At the HSE06 with spin–orbit coupling level, n-type carriers in calcium hafnium oxide (space group #167) shows a Seebeck coefficient at 600 K and a carrier concentration of 1e+18 cm⁻³ of -528 μV/K, a Seebeck coefficient at 600 K and a carrier concentration of 1e+19 cm⁻³ of -332 μV/K, a Seebeck coefficient at 600 K and a carrier concentration of 1e+20 cm⁻³ of -159 μV/K and a Seebeck coefficient at 600 K and a carrier concentration of 1e+21 cm⁻³ of -84 μV/K.

At the r2SCAN with spin–orbit coupling level, n-type carriers in WCaSrBaO6 (space group #2) shows a Seebeck coefficient at 600 K and a carrier concentration of 1e+18 cm⁻³ of -702 μV/K, a Seebeck coefficient at 600 K and a carrier concentration of 1e+19 cm⁻³ of -504 μV/K, a Seebeck coefficient at 600 K and a carrier concentration of 1e+20 cm⁻³ of -310 μV/K and a Seebeck coefficient at 600 K and a carrier concentration of 1e+21 cm⁻³ of -138 μV/K.

At the r2SCAN with spin–orbit coupling level, n-type carriers in Sn2TeSe6 (space group #12) (remark: The undoped crystal's own electrons and holes change the coefficient by 10 μV/K or more up to 10¹⁹ per cm³ at 600 K and up to 10²⁰ at 900 K, and the second set's often at heavier doping and lower temperature too. Those values hang on the gap, and on giving electrons and holes the same relaxation time. r2SCAN usually makes a gap too narrow. HSE06 gives these bands a gap of 0.58 eV) shows a Seebeck coefficient at 600 K and a carrier concentration of 1e+18 cm⁻³ of -136 μV/K, a Seebeck coefficient at 600 K and a carrier concentration of 1e+19 cm⁻³ of -319 μV/K, a Seebeck coefficient at 600 K and a carrier concentration of 1e+20 cm⁻³ of -194 μV/K and a Seebeck coefficient at 600 K and a carrier concentration of 1e+21 cm⁻³ of -59 μV/K.

According to r2SCAN with spin–orbit coupling, electrons in MgCdTe2 (space group P3m1) has a Seebeck coefficient at 600 K and a carrier concentration of 1e+18 cm⁻³ of -594 μV/K, a Seebeck coefficient at 600 K and a carrier concentration of 1e+19 cm⁻³ of -397 μV/K, a Seebeck coefficient at 600 K and a carrier concentration of 1e+20 cm⁻³ of -205 μV/K and a Seebeck coefficient at 600 K and a carrier concentration of 1e+21 cm⁻³ of -59 μV/K.

According to HSE06 with spin–orbit coupling, electrons in LaY3O6 (space group C2) has a Seebeck coefficient at 600 K and a carrier concentration of 1e+18 cm⁻³ of -511 μV/K, a Seebeck coefficient at 600 K and a carrier concentration of 1e+19 cm⁻³ of -315 μV/K, a Seebeck coefficient at 600 K and a carrier concentration of 1e+20 cm⁻³ of -138 μV/K and a Seebeck coefficient at 600 K and a carrier concentration of 1e+21 cm⁻³ of -15 μV/K.

At the r2SCAN with spin–orbit coupling level, n-type carriers in Sc2Sr3TeO9 (space group #164) shows a Seebeck coefficient at 600 K and a carrier concentration of 1e+18 cm⁻³ of -727 μV/K, a Seebeck coefficient at 600 K and a carrier concentration of 1e+19 cm⁻³ of -529 μV/K, a Seebeck coefficient at 600 K and a carrier concentration of 1e+20 cm⁻³ of -335 μV/K and a Seebeck coefficient at 600 K and a carrier concentration of 1e+21 cm⁻³ of -154 μV/K.

At the HSE06 with spin–orbit coupling level, n-type carriers in AlIn2Sb3 (space group #119) shows a Seebeck coefficient at 600 K and a carrier concentration of 1e+18 cm⁻³ of -241 μV/K, a Seebeck coefficient at 600 K and a carrier concentration of 1e+19 cm⁻³ of -147 μV/K and a Seebeck coefficient at 600 K and a carrier concentration of 1e+20 cm⁻³ of -133 μV/K.

According to HSE06 with spin–orbit coupling, n-type carriers in Sb2Se2S (space group #166) has a Seebeck coefficient at 600 K and a carrier concentration of 1e+18 cm⁻³ of -174 μV/K, a Seebeck coefficient at 600 K and a carrier concentration of 1e+19 cm⁻³ of -170 μV/K and a Seebeck coefficient at 600 K and a carrier concentration of 1e+20 cm⁻³ of -81 μV/K.

According to r2SCAN with spin–orbit coupling, holes in Ca6GaN5 (space group P63/mcm) (remark: The undoped crystal's own electrons and holes change the coefficient by 10 μV/K or more up to 10¹⁹ per cm³ at 900 K, and the second set's often at heavier doping and lower temperature too. Those values, of which some even have their sign reversed, hang on the gap, and on giving electrons and holes the same relaxation time. r2SCAN usually makes a gap too narrow. HSE06 gives these bands a gap of 1.63 eV) has a Seebeck coefficient at 600 K and a carrier concentration of 1e+18 cm⁻³ of 795 μV/K, a Seebeck coefficient at 600 K and a carrier concentration of 1e+19 cm⁻³ of 598 μV/K, a Seebeck coefficient at 600 K and a carrier concentration of 1e+20 cm⁻³ of 401 μV/K and a Seebeck coefficient at 600 K and a carrier concentration of 1e+21 cm⁻³ of 210 μV/K.

According to HSE06 with spin–orbit coupling, n-type carriers in AgBS2 (space group #122) has a Seebeck coefficient at 600 K and a carrier concentration of 1e+18 cm⁻³ of -455 μV/K, a Seebeck coefficient at 600 K and a carrier concentration of 1e+19 cm⁻³ of -261 μV/K and a Seebeck coefficient at 600 K and a carrier concentration of 1e+20 cm⁻³ of -99 μV/K.

At the r2SCAN with spin–orbit coupling level, hole transport in ZrHf2GeO8 (space group #121) shows a Seebeck coefficient at 600 K and a carrier concentration of 1e+18 cm⁻³ of 817 μV/K, a Seebeck coefficient at 600 K and a carrier concentration of 1e+19 cm⁻³ of 618 μV/K, a Seebeck coefficient at 600 K and a carrier concentration of 1e+20 cm⁻³ of 421 μV/K and a Seebeck coefficient at 600 K and a carrier concentration of 1e+21 cm⁻³ of 233 μV/K.

According to r2SCAN with spin–orbit coupling, n-type carriers in HgC4N2H4Br2 (space group #12) has a Seebeck coefficient at 600 K and a carrier concentration of 1e+18 cm⁻³ of -659 μV/K, a Seebeck coefficient at 600 K and a carrier concentration of 1e+19 cm⁻³ of -461 μV/K, a Seebeck coefficient at 600 K and a carrier concentration of 1e+20 cm⁻³ of -266 μV/K and a Seebeck coefficient at 600 K and a carrier concentration of 1e+21 cm⁻³ of -99 μV/K.

At the HSE06 with spin–orbit coupling level, n-type carriers in ordered MgTe0.75Se0.25 (space group #115) shows a Seebeck coefficient at 600 K and a carrier concentration of 1e+18 cm⁻³ of -394 μV/K, a Seebeck coefficient at 600 K and a carrier concentration of 1e+19 cm⁻³ of -205 μV/K and a Seebeck coefficient at 600 K and a carrier concentration of 1e+20 cm⁻³ of -72 μV/K.

According to r2SCAN with spin–orbit coupling, hole transport in Be3ZnO4 (space group #121) has a Seebeck coefficient at 600 K and a carrier concentration of 1e+18 cm⁻³ of 800 μV/K, a Seebeck coefficient at 600 K and a carrier concentration of 1e+19 cm⁻³ of 602 μV/K, a Seebeck coefficient at 600 K and a carrier concentration of 1e+20 cm⁻³ of 406 μV/K and a Seebeck coefficient at 600 K and a carrier concentration of 1e+21 cm⁻³ of 223 μV/K.

According to r2SCAN with spin–orbit coupling, n-type carriers in Al5P3Se3 (space group #25) has a Seebeck coefficient at 600 K and a carrier concentration of 1e+18 cm⁻³ of -519 μV/K, a Seebeck coefficient at 600 K and a carrier concentration of 1e+19 cm⁻³ of -326 μV/K, a Seebeck coefficient at 600 K and a carrier concentration of 1e+20 cm⁻³ of -163 μV/K and a Seebeck coefficient at 600 K and a carrier concentration of 1e+21 cm⁻³ of -56 μV/K.

According to r2SCAN with spin–orbit coupling, n-type carriers in CuAg3S2 (space group #88) has a Seebeck coefficient at 600 K and a carrier concentration of 1e+18 cm⁻³ of -589 μV/K, a Seebeck coefficient at 600 K and a carrier concentration of 1e+19 cm⁻³ of -393 μV/K, a Seebeck coefficient at 600 K and a carrier concentration of 1e+20 cm⁻³ of -211 μV/K and a Seebeck coefficient at 600 K and a carrier concentration of 1e+21 cm⁻³ of -63 μV/K.

At the HSE06 with spin–orbit coupling level, electrons in scheelite-type BaWO4 (space group I41/a) shows a Seebeck coefficient at 600 K and a carrier concentration of 1e+18 cm⁻³ of -781 μV/K, a Seebeck coefficient at 600 K and a carrier concentration of 1e+19 cm⁻³ of -582 μV/K, a Seebeck coefficient at 600 K and a carrier concentration of 1e+20 cm⁻³ of -385 μV/K and a Seebeck coefficient at 600 K and a carrier concentration of 1e+21 cm⁻³ of -196 μV/K.

At the r2SCAN with spin–orbit coupling level, holes in BaHfS3 (space group Pnma) shows a Seebeck coefficient at 600 K and a carrier concentration of 1e+18 cm⁻³ of 749 μV/K, a Seebeck coefficient at 600 K and a carrier concentration of 1e+19 cm⁻³ of 551 μV/K, a Seebeck coefficient at 600 K and a carrier concentration of 1e+20 cm⁻³ of 358 μV/K and a Seebeck coefficient at 600 K and a carrier concentration of 1e+21 cm⁻³ of 179 μV/K.

At the HSE06 with spin–orbit coupling level, hole transport in YAsS (space group #62) shows a Seebeck coefficient at 600 K and a carrier concentration of 1e+18 cm⁻³ of -64 μV/K, a Seebeck coefficient at 600 K and a carrier concentration of 1e+19 cm⁻³ of 17 μV/K and a Seebeck coefficient at 600 K and a carrier concentration of 1e+20 cm⁻³ of 48 μV/K.

According to r2SCAN with spin–orbit coupling, hole transport in beta-dimagnesium diphosphate has a Seebeck coefficient at 600 K and a carrier concentration of 1e+18 cm⁻³ of 739 μV/K, a Seebeck coefficient at 600 K and a carrier concentration of 1e+19 cm⁻³ of 541 μV/K, a Seebeck coefficient at 600 K and a carrier concentration of 1e+20 cm⁻³ of 344 μV/K and a Seebeck coefficient at 600 K and a carrier concentration of 1e+21 cm⁻³ of 162 μV/K.

According to HSE06 with spin–orbit coupling, n-type carriers in γ-lithium metaborate has a Seebeck coefficient at 600 K and a carrier concentration of 1e+18 cm⁻³ of -500 μV/K, a Seebeck coefficient at 600 K and a carrier concentration of 1e+19 cm⁻³ of -304 μV/K and a Seebeck coefficient at 600 K and a carrier concentration of 1e+20 cm⁻³ of -128 μV/K.

At the HSE06 with spin–orbit coupling level, n-type carriers in copper silver sulfide (space group #63) shows a Seebeck coefficient at 600 K and a carrier concentration of 1e+18 cm⁻³ of -596 μV/K, a Seebeck coefficient at 600 K and a carrier concentration of 1e+19 cm⁻³ of -400 μV/K, a Seebeck coefficient at 600 K and a carrier concentration of 1e+20 cm⁻³ of -230 μV/K and a Seebeck coefficient at 600 K and a carrier concentration of 1e+21 cm⁻³ of -94 μV/K.

According to r2SCAN with spin–orbit coupling, electrons in SiP2O7 (space group P21/c) has a Seebeck coefficient at 600 K and a carrier concentration of 1e+18 cm⁻³ of -495 μV/K, a Seebeck coefficient at 600 K and a carrier concentration of 1e+19 cm⁻³ of -299 μV/K and a Seebeck coefficient at 600 K and a carrier concentration of 1e+20 cm⁻³ of -125 μV/K.

At the r2SCAN with spin–orbit coupling level, n-type carriers in diniobium pentoxide (space group #5) shows a Seebeck coefficient at 600 K and a carrier concentration of 1e+18 cm⁻³ of -686 μV/K, a Seebeck coefficient at 600 K and a carrier concentration of 1e+19 cm⁻³ of -488 μV/K, a Seebeck coefficient at 600 K and a carrier concentration of 1e+20 cm⁻³ of -294 μV/K and a Seebeck coefficient at 600 K and a carrier concentration of 1e+21 cm⁻³ of -130 μV/K.

According to r2SCAN with spin–orbit coupling, holes in BaNi2S4 (space group P21/m) (remark: The undoped crystal's own electrons and holes change the coefficient by 10 μV/K or more up to 10¹⁸ per cm³ at 600 K and up to 10²⁰ at 900 K, and the second set's often at heavier doping and lower temperature too. Those values, of which some even have their sign reversed, hang on the gap, and on giving electrons and holes the same relaxation time. r2SCAN usually makes a gap too narrow. HSE06 gives these bands a gap of 1.95 eV) has a Seebeck coefficient at 600 K and a carrier concentration of 1e+18 cm⁻³ of 520 μV/K, a Seebeck coefficient at 600 K and a carrier concentration of 1e+19 cm⁻³ of 540 μV/K, a Seebeck coefficient at 600 K and a carrier concentration of 1e+20 cm⁻³ of 345 μV/K and a Seebeck coefficient at 600 K and a carrier concentration of 1e+21 cm⁻³ of 154 μV/K.

According to HSE06 with spin–orbit coupling, n-type carriers in Ga2Mg3Se6 (space group #146) has a Seebeck coefficient at 600 K and a carrier concentration of 1e+18 cm⁻³ of -406 μV/K, a Seebeck coefficient at 600 K and a carrier concentration of 1e+19 cm⁻³ of -216 μV/K and a Seebeck coefficient at 600 K and a carrier concentration of 1e+20 cm⁻³ of -74 μV/K.

According to r2SCAN with spin–orbit coupling, n-type carriers in PdCaP2O7 (space group #74) (remark: The undoped crystal's own electrons and holes change the coefficient by 10 μV/K or more up to 10¹⁹ per cm³ at 600 K and up to 10²⁰ at 900 K, and the second set's often at heavier doping and lower temperature too. Those values, of which some even have their sign reversed, hang on the gap, and on giving electrons and holes the same relaxation time. r2SCAN usually makes a gap too narrow. HSE06 gives these bands a gap of 2.38 eV) has a Seebeck coefficient at 600 K and a carrier concentration of 1e+18 cm⁻³ of 147 μV/K, a Seebeck coefficient at 600 K and a carrier concentration of 1e+19 cm⁻³ of -513 μV/K, a Seebeck coefficient at 600 K and a carrier concentration of 1e+20 cm⁻³ of -343 μV/K and a Seebeck coefficient at 600 K and a carrier concentration of 1e+21 cm⁻³ of -144 μV/K.

According to HSE06 with spin–orbit coupling, n-type carriers in Zn7CaO8 (space group #156) has a Seebeck coefficient at 600 K and a carrier concentration of 1e+18 cm⁻³ of -417 μV/K, a Seebeck coefficient at 600 K and a carrier concentration of 1e+19 cm⁻³ of -226 μV/K and a Seebeck coefficient at 600 K and a carrier concentration of 1e+20 cm⁻³ of -77 μV/K.

At the HSE06 with spin–orbit coupling level, holes in AgMg2InSe4 (space group Cm) shows a Seebeck coefficient at 600 K and a carrier concentration of 1e+18 cm⁻³ of 643 μV/K, a Seebeck coefficient at 600 K and a carrier concentration of 1e+19 cm⁻³ of 445 μV/K, a Seebeck coefficient at 600 K and a carrier concentration of 1e+20 cm⁻³ of 248 μV/K and a Seebeck coefficient at 600 K and a carrier concentration of 1e+21 cm⁻³ of 68 μV/K.

According to r2SCAN with spin–orbit coupling, hole transport in dibismuth tritelluride (space group #42) (remark: The undoped crystal's own electrons and holes change the coefficient by 10 μV/K or more up to 10¹⁹ per cm³ at 300 K, up to 10²⁰ at 600 K and up to 10²⁰ at 900 K, and the second set's often at heavier doping and lower temperature too. Those values, of which some even have their sign reversed, hang on the gap, and on giving electrons and holes the same relaxation time. r2SCAN usually makes a gap too narrow. HSE06 gives these bands a gap of 0.18 eV) has a Seebeck coefficient at 600 K and a carrier concentration of 1e+18 cm⁻³ of -49 μV/K, a Seebeck coefficient at 600 K and a carrier concentration of 1e+19 cm⁻³ of 24 μV/K, a Seebeck coefficient at 600 K and a carrier concentration of 1e+20 cm⁻³ of 229 μV/K and a Seebeck coefficient at 600 K and a carrier concentration of 1e+21 cm⁻³ of 99 μV/K.

At the HSE06 with spin–orbit coupling level, hole transport in InCuGeSe4 (space group #82) shows a Seebeck coefficient at 600 K and a carrier concentration of 1e+18 cm⁻³ of 633 μV/K, a Seebeck coefficient at 600 K and a carrier concentration of 1e+19 cm⁻³ of 438 μV/K, a Seebeck coefficient at 600 K and a carrier concentration of 1e+20 cm⁻³ of 262 μV/K and a Seebeck coefficient at 600 K and a carrier concentration of 1e+21 cm⁻³ of 126 μV/K.

At the r2SCAN with spin–orbit coupling level, n-type carriers in TiMgN2 (space group #62) (remark: The undoped crystal's own electrons and holes change the coefficient by 10 μV/K or more up to 10¹⁸ per cm³ at 900 K, and the second set's often at heavier doping and lower temperature too. Those values hang on the gap, and on giving electrons and holes the same relaxation time. r2SCAN usually makes a gap too narrow. HSE06 gives these bands a gap of 1.65 eV) shows a Seebeck coefficient at 600 K and a carrier concentration of 1e+18 cm⁻³ of -593 μV/K, a Seebeck coefficient at 600 K and a carrier concentration of 1e+19 cm⁻³ of -396 μV/K, a Seebeck coefficient at 600 K and a carrier concentration of 1e+20 cm⁻³ of -205 μV/K and a Seebeck coefficient at 600 K and a carrier concentration of 1e+21 cm⁻³ of -65 μV/K.